Calculated properties

FeCuC5N6O (I4mm, no. 107); HSE06 hybrid DFT; calculated band gap 3.9 eV
BaMgAg2As2O8 (P-3, no. 147), on the lattice of BaMgAg2V2O8; N12-SX; calculated band gap 3.5 eV